Simulation summary

formula, case, theory, remark, ¹¹⁵In quadrupolar coupling constant C_Q [MHz], asymmetry parameter η of the electric field gradient tensor
amorphous InGaZnO4, "In atom (bonded to 5 O; 3.30 Å from the defect) at interstitial H (charge +1; as a hydroxyl; nearest metals Ga at 2.5 Å, In at 2.6 Å, In at 2.8 Å, Zn at 2.8 Å and Ga at 2.8 Å)", r2SCAN, "such values missed their lab check, which had only other elements; a learned potential made the glass", 226, 0.07